{"formula": "Sr2PbS3", "sg": "C2/c", "xc": "SevenNet-l3i5 (machine-learned potential)", "shear modulus (Hill average) [GPa]": 26.92, "Young's modulus (Hill average) [GPa]": 68.53, "highest zone-centre vibration of the computed cell [cm⁻¹]": 231.0, "Poisson's ratio (Hill average)": 0.273, "longitudinal speed of sound in a polycrystal [km/s]": 4.243, "transverse speed of sound in a polycrystal [km/s]": 2.372}
{"formula": "Fr5HF4", "sg": "I4/m", "xc": "PET-MAD-S 1.6 (machine-learned potential)", "shear modulus (Hill average) [GPa]": 9.51, "Young's modulus (Hill average) [GPa]": 25.04, "elastic constant C11 [GPa]": 36.03, "elastic constant C12 [GPa]": 15.48, "elastic constant C13 [GPa]": 14.88, "elastic constant C33 [GPa]": 42.29}
{"formula": "Co11Pb4Si", "sg": "Pm-3m", "xc": "DFT (PBEsol)", "shear modulus (Hill average) [GPa]": 26.37, "Young's modulus (Hill average) [GPa]": 75.07, "elastic constant C11 [GPa]": 187.6, "elastic constant C12 [GPa]": 151.8, "elastic constant C44 [GPa]": 34.20, "highest zone-centre vibration of the computed cell [cm⁻¹]": 260.4}
{"formula": "VSiGe", "sg": "P3_112", "xc": "PET-OMat-S (machine-learned potential)", "shear modulus (Hill average) [GPa]": 113.3, "Young's modulus (Hill average) [GPa]": 273.2, "highest zone-centre vibration of the computed cell [cm⁻¹]": 357.4, "energy of mixing from VSi2 and VGe2 in the P6422 structure [meV/atom]": 40.50, "Poisson's ratio (Hill average)": 0.206, "longitudinal speed of sound in a polycrystal [km/s]": 7.083}
{"formula": "Ag4Ni5", "sg": "C2/m", "xc": "EAM (force field)", "shear modulus (Hill average) [GPa]": 33.19, "Young's modulus (Hill average) [GPa]": 90.41, "highest zone-centre vibration of the computed cell [cm⁻¹]": 275.7, "Poisson's ratio (Hill average)": 0.362, "longitudinal speed of sound in a polycrystal [km/s]": 4.023, "transverse speed of sound in a polycrystal [km/s]": 1.870}
{"formula": "PdNiCu", "sg": "I4mm", "xc": "MACE-MPA-0 (machine-learned potential)", "shear modulus (Hill average) [GPa]": 62.83, "Young's modulus (Hill average) [GPa]": 166.0, "elastic constant C11 [GPa]": 251.6, "elastic constant C12 [GPa]": 74.72, "elastic constant C13 [GPa]": 137.0, "elastic constant C33 [GPa]": 190.0}
{"formula": "ZrSc3Co8Al4", "sg": "Pm-3m", "xc": "MACE-MPA-0 (machine-learned potential)", "shear modulus (Hill average) [GPa]": 68.39, "Young's modulus (Hill average) [GPa]": 178.6, "elastic constant C11 [GPa]": 227.9, "elastic constant C12 [GPa]": 115.9, "elastic constant C44 [GPa]": 78.16, "highest zone-centre vibration of the computed cell [cm⁻¹]": 309.8}
{"formula": "InSnSb", "sg": "P3m1", "xc": "SevenNet-l3i5 (machine-learned potential)", "shear modulus (Hill average) [GPa]": 10.58, "Young's modulus (Hill average) [GPa]": 28.35, "elastic constant C11 [GPa]": 45.36, "elastic constant C12 [GPa]": 20.42, "elastic constant C13 [GPa]": 24.85, "elastic constant C33 [GPa]": 35.03}